Calculated properties

HSE06 predicts that P substituting for Si near the interface between Si3N4 and Si(001) (distance from interface 1 into the Si: 9.3 Å) (remark: one site in one model; shallow levels aren't counted) has a stable charge across the gap of Si of 1 e. harmonic transition-state theory on optB88-vdW//rev-vdW-DF2 gives the Mo3Si(110) surface reaction MoI4* → MoI3* + I* (Si-terminated slab, 8.9 at./nm² of preadsorbed Si) (slab cell with a surface area of 1.35 nm²) (remark: the same calculation in rev-vdW-DF2 missed its lab check on clean surfaces' barriers; may be too fast, as any rise to the separated fragments isn't counted) a log10 of the forward rate constant in s⁻¹ (200 °C) of 11.2, a log10 of the forward rate constant in s⁻¹ (300 °C) of 11.4, a log10 of the forward rate constant in s⁻¹ (400 °C) of 11.5 and a log10 of the reaction probability per collision from the gas (300 °C) of 0.0. rev-vdW-DF2 predicts that the step Al(CH3)2I* → Al(CH3)I* + CH3* on the (001) surface of η2-CuAl (b < c < a) with Al/Cu termination has a Al-C distance in the transition state (breaking bond) of 2.87 Å, a magnitude of the transition state's imaginary frequency (rigid slab) of 41 cm-1, a net Bader charge on the adsorbate in the transition state of -0.40 e and a zero-point correction to the forward barrier of -0.02 eV. RPBE predicts that Al-substituting Co at the [001] symmetric tilt Σ5 (210) grain boundary in CsCl-type NiAl (1 solute atom per 0.73 nm²) (remark: not checked against measurements) has a Rice-Wang change in the work of separation per solute atom (negative if embrittling) (solute left where the cleavage finds it) of 0.59 eV. G0W0@ωB97X-D3(BJ)//ωB97X-D3(BJ) predicts that gaseous GaCl3(NHMe2) (name: trichloro(dimethylamine)gallium) (remark: not checked against measurements) has a binding energy of occupied level 2 (counted from the highest, with levels of like energy grouped) of 11.4 eV, a binding energy of occupied level 3 (counted from the highest, with levels of like energy grouped) of 11.5 eV, a binding energy of occupied level 4 (counted from the highest, with levels of like energy grouped) of 11.5 eV, a binding energy of occupied level 5 (counted from the highest, with levels of like energy grouped) of 12.7 eV, a binding energy of occupied level 6 (counted from the highest, with levels of like energy grouped) of 12.8 eV and a binding energy of occupied level 7 (counted from the highest, with levels of like energy grouped) of 14.8 eV. r²SCAN molecular dynamics gives the Se PKA in WSe2 (2H polytype, bonded to 3 W, 150-atom cell at 0 K, r2SCAN+rVV10 lattice, recoil about 3° off [0001] and 47° from a bonded neighbour, impact parameter 0.2 Å to the Se atom 3.3 Å ahead) a farthest excursion of the struck atom (after a recoil of 6.91 eV) of 0.84 Å, a farthest excursion of the struck atom (after a recoil of 11.9 eV) of 1.10 Å, a farthest excursion of the struck atom (after a recoil of 20.6 eV) of 2.20 Å, a farthest excursion of the struck atom (after a recoil of 24.8 eV) of 2.28 Å, a farthest excursion of the struck atom (after a recoil of 29.7 eV) of 2.14 Å and a farthest excursion of the struck atom (after a recoil of 35.7 eV) of 2.35 Å. r2SCAN gives a Si3≡Si• dangling bond near the HfSiO4/Si(001) interface (0.6 Å into the Si from interface 1, the upper (001) face of Si against HfSiO4, total charge -1, reaction: Si-H + H in a bond of the channel → bare Si + H2) (remark: one path at one site in one model; the bonds that change differ from those named; only H's modes are counted; the same calculation in HSE06 missed its lab check) a zero-point correction to the forward barrier (with hydrogen) of -0.138 eV, a zero-point correction to the forward barrier (with deuterium) of -0.098 eV, a zero-point correction to the reverse barrier (with hydrogen) of -0.105 eV, a zero-point correction to the reverse barrier (with deuterium) of -0.074 eV, a zero-point correction to the reaction energy (with hydrogen) of -0.033 eV and a zero-point correction to the reaction energy (with deuterium) of -0.023 eV. PBEsol on r²SCAN geometries predicts that Sb on Ti's site in TiAl3 (space group I4/mmm) (remark: not checked against measurements) has a solution energy (against bulk Sb and bulk Ti) of 3.32 eV.